| crystal | case | theory | remark | D_0 [eV] |
|---|---|---|---|---|
| the gas-phase dissociation SnMe2(tBu) → SnMe2 + tBu | - | CCSD(T)//ωB97X-D3(BJ) | not checked against measurements | 1.36 |
| gas-phase dissociation LaCl2(OSiMe3) → LaCl(OSiMe3) + Cl | - | PBE0-D3(BJ)//ωB97X-D3(BJ) | not checked against measurements | 5.20 |
| Fe(CO)₃ + N₂ dissociation channel of the isolated Fe(CO)₃(N₂) molecule | - | CCSD(T)//ωB97X-D3(BJ) | not checked against measurements; some of this molecule's thresholds have a large triples correction; spin-contaminated | 0.80 |
| the gas-phase dissociation NiMe2(tmeda) → NiMe(tmeda) + CH3 | tmeda: tetramethylethylenediamine | ωB97M-V//ωB97X-D3(BJ) | not checked against measurements | 1.91 |